Computed values

HSE06 run on H-decorated V_Si near the Si2N2O/Si(001) interface, 3.5 Å deep in Si, measured from interface 1 (remark: one site in one model; this method missed its lab check) finished: isotropic part of the 29Si hyperfine tensor at the atom with the largest spin, charge state -1 = -132.5 MHz
HSE06 run on H_i near the a-Al2O3/a-Si3N4 interface, 3.8 Å from interface 2 in a-Si3N4, bonded to 1 N for q = +1 and to 1 Si for q = -1 (remark: one site in one model; its rebonding leaves an atom further out short of a bond; the H stays a proton, with its electrons on the stack's own atoms; this method missed its lab check) finished: isotropic part of the 29Si hyperfine tensor at the atom with the largest spin, charge state 0 = -1254.5 MHz
HSE06 run on B on Si's site with added H near the interface of HfO2 on Si(001), 8.6 Å into the Si from interface 1, the upper (001) face of Si against HfO2 (remark: one site in one model; this method missed its lab check) finished: isotropic part of the 29Si hyperfine tensor at the atom with the largest spin, charge state -1 = -176.4 MHz
HSE06 run on interstitial Si near the interface of SiO2 on Si(001) (model 3), 4.2 Å into amorphous SiO2 from interface 1, bonded to 4 O at charge +2 and to 3 O + 1 Si at charge 0 (remark: one site in one model; the defect moves or rebonds away from this site; this method missed its lab check) finished: isotropic part of the 29Si hyperfine tensor at the atom with the largest spin, charge state +1 = -745.4 MHz